Computed values

Formula & Symmetry & Case & Functional & Remark & E$_{strain}$ [meV/atom] & Mean in-plane stress (negative in compression) [GPa] \\
\hline
Hg$_2$Cd$_2$Se$_3$Te & Pm & under biaxial strain of +1.5% in the (100) plane & DFT (r2SCAN) & - & 3.282 & 1.128 \\
ScInW$_2$N$_6$ & Pm & under biaxial strain of -2% in the (100) plane & DFT (r2SCAN) & - & 7.955 & -4.489 \\
Ga$_3$PAs$_2$ & I$\bar{4}$m2 & biaxially strained by +2.4% in the (001) plane, cell otherwise fixed & GFN1-xTB (tight binding) & - & 10.81 & 2.902 \\
MgB$_2$SeS$_3$ & Cm & under biaxial strain of +1.5% in the (100) plane & DFT (LDA) & - & 2.673 & 1.745 \\
VCoGe & P6$_3$/mmc & under biaxial strain of -1.6% in the (0001) plane & vdW-DF3-opt1 & - & 8.750 & -7.142 \\
BaSrO$_4$ & Cmmm & under biaxial strain of -1% in the (100) plane & BEEF-vdW & - & 1.610 & -1.363 \\
Ba$_2$MgInZn$_2$Ga$_4$ & C222 & under biaxial strain of -0.5% in the (001) plane & CHGNet 0.3.0 (machine-learned potential) & - & 0.125 & -0.137 \\
cristobalite-type BAsO4 & I-4 & +1.2% biaxial strain in the (110) plane & DFT (r2SCAN) & - & 1.056 & 1.625 \\
RbTlIn$_2$Cl$_4$ & P2/m & under biaxial strain of +3.6% in the (010) plane & DFT (r2SCAN) & - & 6.530 & 0.837 \\
KMg$_4$Sb$_3$ & R$\bar{3}$m & under biaxial strain of +2% in the (0001) plane & DFT (PBEsol) & - & 5.896 & 1.525 \\
GaAl$_4$AsSb$_4$ & R3m & under biaxial strain of +1.5% in the (0001) plane & TM & doubtful: the cell isn't fully relaxed & 4.692 & 1.703 \\
RbLi2SbBr6 & R-3 & +1.6% biaxial strain in the (0001) plane & DFT (LDA) & - & 1.785 & 0.568 \\